Calculated properties

Task: estimate the HSE06 result for CaC2-type barium acetylide.
Answer: theoretical Eg^dir 3.42 eV

Q: What does HSE06 give for wurtzite MgTe (space group P63mc)?
A: The theoretical Eg^dir is 3.37 eV.
Experimentally, it has a band gap of 3.49 eV (β, wurtzite, direct).

Q: What does HSE06 give for Ca₂BeO₃ (space group Cmcm)?
A: The theoretical Eg^dir is 5.15 eV.

Task: estimate the r²SCAN result for Ba₃Fe₂Sc₂P₂O₅ (space group I4/mmm).
Answer: theoretical Eg^dir 0.52 eV and bandgap calculated with spin–orbit coupling (SOC) 0.44 eV

Task: estimate the r2SCAN+rVV10 result for Cu₂Be₂GeO₅ (space group P2₁/m).
Answer: theoretical Eg^dir 0.50 eV

Q: What does HSE06 give for LiGaAl2As2Se2 (space group Pmc21)?
A: The theoretical Eg^dir is 2.28 eV.

Q: What does r²SCAN give for Al2BN3 (space group R3m)?
A: The theoretical Eg^dir is 4.95 eV.

Task: estimate the HSE06 result for CoGeS₃ (space group Cc).
Answer: theoretical Eg^dir 2.43 eV

Task: estimate the HSE06 result for Cu₆W₄O₁₅ (space group C2/m).
Answer: theoretical Eg^dir 1.32 eV, bandgap calculated with spin–orbit coupling (SOC) 1.17 eV, density 6.68 g/cc and energy relative to the most stable decomposition products 15 meV atom⁻¹

Q: What does r2SCAN+rVV10 give for alpha-manganese(II) sulfide (space group Fm3̄m)?
A: The theoretical Eg^dir is 2.08 eV.

Task: estimate the HSE06 result for As₄TeO₁₃ (space group Imma).
Answer: theoretical Eg^dir 2.89 eV and bandgap calculated with spin–orbit coupling (SOC) 2.58 eV

Task: estimate the HSE06 result for full-Heusler Fe₂VAl.
Answer: theoretical Eg^dir 1.37 eV